With HSE06 on r2SCAN geometries, we obtain for a Zn atom (bonded to 4 O; 3.76 Å from the defect) at interstitial H (charge -1; as H on metal; nearest metals In at 1.9 Å, In at 2.0 Å, In at 3.6 Å, In at 3.7 Å and In at 3.7 Å) in amorphous InGaZnO4 of low density (5.53 g/cm³) (remark: such values missed their lab check; a learned potential made the glass; usually not the lowest form at this charge) a ⁶⁷Zn quadrupolar coupling constant C_Q of 28.9 MHz.